| formula | space group | case | functional | remark | result |
|---|---|---|---|---|---|
| MgTa₂N₄ | R3̄, #148 | Ga_Mg center | the study of a defect in HSE06 (with r2SCAN's lattice and size correction) | - | HSE06 depth of the Ga donor level below the CBM 0.56 eV; HSE06 defect acceptor level above the VBM 3.79 eV; depth of the deepest CTL from the closest band edge (HSE06 hybrid functional) 0.56 eV |
| orthorhombic zinc silicon nitride | Pna2₁, #33 | Ga_Zn center | a hydrogen-like model (on r2SCAN's band mass) | a hydrogen-like estimate | HSE06 depth of the Ga donor level below the CBM 0.05 eV; depth of the deepest CTL from the closest band edge (HSE06 hybrid functional) 0.05 eV |